| Formula | Case | Theory | Remark | Result |
|---|---|---|---|---|
| thermal ALD of Rh on Rh(111) from [RhCl(PF3)2]2, then O2, then CH3OH | doses: 10 Pa for 2 s then 100 Pa for 10 s then 100 Pa for 10 s, with 5 s purges | a mean-field microkinetic model on optB88-vdW//rev-vdW-DF2 (worse than guessing on published processes) | this model missed its lab check; no growth of Rh; that may be false, as this functional puts deposition too far uphill | net growth per cycle (GPC) of Rh at 100 °C 0.00 atoms/nm² |
| AB-type thermal ALD process (A = RhH(PF3)4, B = SiH4) for RhSi on Si-terminated RhSi(011) in the MnP structure (lattice constants b < a < c) | doses: 10 Pa for 2 s then 100 Pa for 10 s, with 5 s purges | a mean-field microkinetic model on rev-vdW-DF2 (worse than guessing on published processes) | this model missed its lab check; growth from the precursor alone may be false; no growth of RhSi, with solid SiP favoured; that may be false, as this functional puts deposition too far uphill; not yet steady | net growth per cycle (GPC) of Rh at 200 °C 0.026 atoms/nm²; net growth per cycle (GPC) of Si at 200 °C 0.035 atoms/nm²; net growth per cycle (GPC) of Rh at 300 °C 0.075 atoms/nm²; net growth per cycle (GPC) of Si at 300 °C 0.10 atoms/nm²; net growth per cycle (GPC) of Rh at 400 °C 0.095 atoms/nm²; net growth per cycle (GPC) of Si at 400 °C 0.13 atoms/nm² |